Formula & Space group & Theory & Result \\
\hline
YCuSe2 & P21/c & r2SCAN meta-GGA & average QTAIM atomic volume of Y 15.2 Å³; average QTAIM atomic volume of Cu 13.7 Å³; average QTAIM atomic volume of Se 27.9 Å³ \\
Mg-Ti-Zn compound MgTi$_5$Zn$_6$ & Immm & r2SCAN meta-GGA & average QTAIM atomic volume of Mg 5.8 Å³; average QTAIM atomic volume of Ti 12.5 Å³; average QTAIM atomic volume of Zn 19.8 Å³ \\
Sr-Rh-Zn compound Sr$_2$Rh$_5$Zn$_{12}$ & R$\bar{3}$m & r2SCAN meta-GGA & average QTAIM atomic volume of Sr 18.5 Å³; average QTAIM atomic volume of Rh 17.7 Å³; average QTAIM atomic volume of Zn 15.7 Å³ \\
Y-Sc-Ag compound YSc$_2$Ag$_2$ & P4/mbm & r2SCAN meta-GGA & average QTAIM atomic volume of Y 22.6 Å³; average QTAIM atomic volume of Sc 14.1 Å³; average QTAIM atomic volume of Ag 31.9 Å³ \\
MnSn$_2$(BO$_3$)$_2$ & C2/m & r²SCAN+U+rVV10 & average QTAIM atomic volume of Mn 10.1 Å³; average QTAIM atomic volume of Sn 23.0 Å³; average QTAIM atomic volume of B 1.6 Å³; average QTAIM atomic volume of O 14.2 Å³ \\
BaCu$_4$VO(PO$_4$)$_4$ & P42$_1$2 & r²SCAN+U & average QTAIM atomic volume of Ba 24.1 Å³; average QTAIM atomic volume of Cu 10.9 Å³; average QTAIM atomic volume of V 8.0 Å³; average QTAIM atomic volume of P 2.7 Å³; average QTAIM atomic volume of O 14.2 Å³ \\
Ca2Rh5GaP2 & P4/mbm & r2SCAN meta-GGA & average QTAIM atomic volume of Ca 11.6 Å³; average QTAIM atomic volume of Rh 18.3 Å³; average QTAIM atomic volume of Ga 15.2 Å³; average QTAIM atomic volume of P 13.2 Å³ \\
Nb-Cr-Mn compound Nb$_2$CrMn$_3$ & R$\bar{3}$m & r2SCAN meta-GGA & average QTAIM atomic volume of Nb 15.5 Å³; average QTAIM atomic volume of Cr 13.0 Å³; average QTAIM atomic volume of Mn 13.6 Å³ \\
SrSc4Ni5 & P4/mmm & r2SCAN meta-GGA & average QTAIM atomic volume of Sr 18.7 Å³; average QTAIM atomic volume of Sc 10.9 Å³; average QTAIM atomic volume of Ni 21.3 Å³ \\
CaBi$_2$O$_4$ (calcium bismuth oxide) & Cm & r2SCAN meta-GGA & average QTAIM atomic volume of Ca 12.5 Å³; average QTAIM atomic volume of Bi 20.6 Å³; average QTAIM atomic volume of O 16.6 Å³ \\
Ba-Rh-Al compound BaRh$_2$Al$_5$ & Immm & r2SCAN meta-GGA & average QTAIM atomic volume of Ba 26.4 Å³; average QTAIM atomic volume of Rh 36.5 Å³; average QTAIM atomic volume of Al 12.0 Å³ \\
La$_6$Zn$_2$C (lanthanum zinc carbide) & P2$_1$/c & r2SCAN meta-GGA & average QTAIM atomic volume of La 30.1 Å³; average QTAIM atomic volume of Zn 34.8 Å³; average QTAIM atomic volume of C 17.3 Å³ \\
V6MoMn5 & Immm & r2SCAN meta-GGA & average QTAIM atomic volume of V 11.4 Å³; average QTAIM atomic volume of Mo 18.3 Å³; average QTAIM atomic volume of Mn 14.8 Å³ \\
GeB$_3$ & Imma & r2SCAN meta-GGA & average QTAIM atomic volume of Ge 18.1 Å³; average QTAIM atomic volume of B 8.2 Å³ \\
Sc-Pd-Ga compound Sc$_4$PdGa$_3$ & Pmm2 & r2SCAN meta-GGA & average QTAIM atomic volume of Sc 12.4 Å³; average QTAIM atomic volume of Pd 27.5 Å³; average QTAIM atomic volume of Ga 25.9 Å³ \\
Mo-Zn-Al compound MoZn$_2$Al & P4/mmm & r2SCAN meta-GGA & average QTAIM atomic volume of Mo 19.8 Å³; average QTAIM atomic volume of Zn 14.1 Å³; average QTAIM atomic volume of Al 9.1 Å³ \\
Sr21In8Pb7 & Fm-3m & r2SCAN meta-GGA & average QTAIM atomic volume of Sr 24.6 Å³; average QTAIM atomic volume of In 46.7 Å³; average QTAIM atomic volume of Pb 66.3 Å³ \\
La-Pt-Cu compound La$_2$Pt$_2$Cu & C2/m & r2SCAN meta-GGA & average QTAIM atomic volume of La 21.9 Å³; average QTAIM atomic volume of Pt 27.8 Å³; average QTAIM atomic volume of Cu 16.5 Å³ \\
Ca2SnRuO6 & P21/c & r2SCAN meta-GGA & average QTAIM atomic volume of Ca 11.3 Å³; average QTAIM atomic volume of Sn 9.8 Å³; average QTAIM atomic volume of Ru 10.8 Å³; average QTAIM atomic volume of O 12.7 Å³ \\
Mg-Ni compound MgNi$_8$ & I4/mmm & r2SCAN meta-GGA & average QTAIM atomic volume of Mg 4.7 Å³; average QTAIM atomic volume of Ni 11.8 Å³ \\
Ti-Mn-Co compound Ti$_6$Mn$_5$Co & Immm & r2SCAN meta-GGA & average QTAIM atomic volume of Ti 10.2 Å³; average QTAIM atomic volume of Mn 16.6 Å³; average QTAIM atomic volume of Co 17.3 Å³ \\
NaTlIn$_2$Br$_4$ (sodium thallium indium bromide) & P2/m & r²SCAN+rVV10 & average QTAIM atomic volume of Na 10.4 Å³; average QTAIM atomic volume of Tl 31.3 Å³; average QTAIM atomic volume of In 31.6 Å³; average QTAIM atomic volume of Br 40.3 Å³ \\
LiBH4 & Pnma & r2SCAN meta-GGA & average QTAIM atomic volume of Li 3.6 Å³; average QTAIM atomic volume of B 3.7 Å³; average QTAIM atomic volume of H 10.8 Å³ \\
Ti2GaSb3 & P-4m2 & r2SCAN meta-GGA & average QTAIM atomic volume of Ti 11.6 Å³; average QTAIM atomic volume of Ga 17.7 Å³; average QTAIM atomic volume of Sb 26.9 Å³ \\